Within r2SCAN+U, Bi25FeO39 (space group P1, no. 1) is found to have a C44 of 31.4 GPa, a C55 of 38.8 GPa, a C66 of 38.6 GPa, a C14 of 2.4 GPa, a C15 of 1.7 GPa and a C16 of 0.3 GPa.

FeCoAl2 (space group I4/mmm, no. 139) was studied in r2SCAN, where its bulk resistivity times mean free path along the axis where the product is largest equals 21.1 ×10⁻¹⁶ Ω m².

Within HSE06, K2AcIrO6 (space group C2/m, no. 12) is found to have a size of the largest magnetic moment inside any iridium atomic sphere of 0.79 Bohr magnetons and a size of the largest magnetic moment inside any oxygen atomic sphere of 0.21 Bohr magnetons.

Sr2Pd3In (space group P6_3/mmc, no. 194) was studied in r2SCAN, where its R(450 nm) equals 52 %, its R(550 nm) equals 47 %, its R(633 nm) equals 55 % and its R(650 nm) equals 57 %.

Within r2SCAN, MgRhIn2 (space group Cmcm) is found to have a R(450 nm) of 49 %, a R(550 nm) of 51 %, a R(633 nm) of 58 % and a R(650 nm) of 59 %.

Rh3In4 (space group R-3m) was studied in r2SCAN, where its R(450 nm) equals 40 %, its R(550 nm) equals 52 %, its R(633 nm) equals 60 % and its R(650 nm) equals 60 %.

Within r2SCAN+U, BaMn3Fe3O11 (space group Cmcm) is found to have a spin splitting between the valence band edges of 1.02 eV and an absolute difference between majority- and minority-spin CBM energies of 0.51 eV.

Li4HP5O15 (space group P-1, no. 2) was studied in r2SCAN + SOC, where its SOC-induced valence-band spin splitting equals 0.00 meV, its linear spin-splitting coefficient for holes equals 0.00 eV Å, its CB spin splitting equals 0.00 meV and its conduction-band spin-splitting constant α equals 0.00 eV Å.

Within r2SCAN, La3AgGeS7 (space group P6_3, no. 173) is found to have a B0 of 65 GPa.

Within r2SCAN, hcp Tb (space group P6_3/mmc, no. 194) is found to have a per-atom electron population of the occupied Tb(5d) states of 2.1 and a Tb 5d-band center vs. EF (occupied states) of -1.07 eV.

NiCm6Si2S14 (space group P3, no. 143) was studied in r2SCAN shifted to the HSE06 gap, where its refractive index extrapolated to infinite wavelength equals 2.54, its optical permittivity ε_opt equals 6.45, its index of refraction at 589 nm equals 2.67, its Δn(λ → ∞) equals 0.027, its double refraction for 589 nm light equals 0.032 and its Abbe number equals 14.

Within r2SCAN+rVV10, PdVTe6 (space group P-1, no. 2) is found to have an average volume per atom of 27 Å3/atom.